crystal	space group	method	result
ordered AgBSe1.5S0.5	C2, #5	DFT (r2SCAN)	mean phonon frequency (Ag) 76 cm-1; mean phonon frequency (B) 516 cm-1; mean phonon frequency (Se) 171 cm-1; mean phonon frequency (S) 296 cm-1
CaMgVO4F	C2/c, #15	DFT (r2SCAN)	mean phonon frequency (Ca) 183 cm-1; mean phonon frequency (Mg) 337 cm-1; mean phonon frequency (V) 428 cm-1; mean phonon frequency (O) 437 cm-1; mean phonon frequency (F) 326 cm-1
CsZn2(BO3)Cl2	R32, #155	DFT (r2SCAN)	mean phonon frequency (Cs) 52 cm-1; mean phonon frequency (Zn) 184 cm-1; mean phonon frequency (B) 901 cm-1; mean phonon frequency (O) 509 cm-1; mean phonon frequency (Cl) 139 cm-1
BaNi3FeO8	C2/m, #12	r2SCAN+U	mean phonon frequency (Ba) 85 cm-1; mean phonon frequency (Ni) 345 cm-1; mean phonon frequency (Fe) 248 cm-1; mean phonon frequency (O) 474 cm-1
Rb6AlSb3	P21/m	r2SCAN+rVV10	mean phonon frequency (Rb) 65 cm-1; mean phonon frequency (Al) 246 cm-1; mean phonon frequency (Sb) 80 cm-1
Dy4CrGa12	Im-3m, #229	DFT (r2SCAN)	mean phonon frequency (Dy) 106 cm-1; mean phonon frequency (Cr) 197 cm-1; mean phonon frequency (Ga) 136 cm-1
Ba6Te2Se3S	C2/m, #12	r2SCAN+rVV10	mean phonon frequency (Ba) 85 cm-1; mean phonon frequency (Te) 90 cm-1; mean phonon frequency (Se) 106 cm-1; mean phonon frequency (S) 151 cm-1
α-Bi2O3	P21/c	DFT (r2SCAN)	mean phonon frequency (Bi) 106 cm-1; mean phonon frequency (O) 344 cm-1
Sr3CoInO6	R-3c	r2SCAN+U	mean phonon frequency (Sr) 152 cm-1; mean phonon frequency (Co) 329 cm-1; mean phonon frequency (In) 177 cm-1; mean phonon frequency (O) 402 cm-1
Ba2GaSbO	P2_1/m, #11	r2SCAN+rVV10	mean phonon frequency (Ba) 86 cm-1; mean phonon frequency (Ga) 143 cm-1; mean phonon frequency (Sb) 95 cm-1; mean phonon frequency (O) 321 cm-1
ordered MgSe0.2S0.8	I4/mmm, #139	DFT (r2SCAN)	mean phonon frequency (Mg) 219 cm-1; mean phonon frequency (Se) 148 cm-1; mean phonon frequency (S) 222 cm-1
Ca5Pb9MnSi9O33	P-6, #174	r2SCAN+U	mean phonon frequency (Ca) 207 cm-1; mean phonon frequency (Pb) 84 cm-1; mean phonon frequency (Mn) 177 cm-1; mean phonon frequency (Si) 580 cm-1; mean phonon frequency (O) 454 cm-1
CsYCdSe3	Cmcm, #63	r2SCAN+rVV10	mean phonon frequency (Cs) 55 cm-1; mean phonon frequency (Y) 132 cm-1; mean phonon frequency (Cd) 110 cm-1; mean phonon frequency (Se) 133 cm-1
LaTaN3	Cm, #8	DFT (r2SCAN)	mean phonon frequency (La) 136 cm-1; mean phonon frequency (Ta) 166 cm-1; mean phonon frequency (N) 504 cm-1
CaMn2Bi2	P2_1/m, #11	DFT (r2SCAN)	mean phonon frequency (Ca) 145 cm-1; mean phonon frequency (Mn) 132 cm-1; mean phonon frequency (Bi) 74 cm-1
YCrS3	Pnma	DFT (r2SCAN)	mean phonon frequency (Y) 138 cm-1; mean phonon frequency (Cr) 217 cm-1; mean phonon frequency (S) 248 cm-1
La3SbO7	Cmcm, #63	DFT (r2SCAN)	mean phonon frequency (La) 135 cm-1; mean phonon frequency (Sb) 238 cm-1; mean phonon frequency (O) 383 cm-1
Sn3As4	P-43m, #215	r2SCAN+rVV10	mean phonon frequency (Sn) 130 cm-1; mean phonon frequency (As) 154 cm-1
Li4(OH)3Cl	P2_1/m, #11	DFT (r2SCAN)	mean phonon frequency (Li) 421 cm-1; mean phonon frequency (O) 371 cm-1; mean phonon frequency (H) 1625 cm-1; mean phonon frequency (Cl) 136 cm-1
V2O3(SeO4)2	C2/c, #15	DFT (r2SCAN)	mean phonon frequency (V) 349 cm-1; mean phonon frequency (Se) 334 cm-1; mean phonon frequency (O) 457 cm-1
Ge2SiSe4	P2_1/c, #14	r2SCAN+rVV10	mean phonon frequency (Ge) 118 cm-1; mean phonon frequency (Si) 366 cm-1; mean phonon frequency (Se) 135 cm-1
rutile FeF2	P4_2/mnm, #136	r2SCAN+U	mean phonon frequency (Fe) 215 cm-1; mean phonon frequency (F) 279 cm-1
Sr2SnN2	Cmce, #64	DFT (r2SCAN)	mean phonon frequency (Sr) 131 cm-1; mean phonon frequency (Sn) 141 cm-1; mean phonon frequency (N) 370 cm-1
PbO2	Pnma	DFT (r2SCAN)	mean phonon frequency (Pb) 125 cm-1; mean phonon frequency (O) 389 cm-1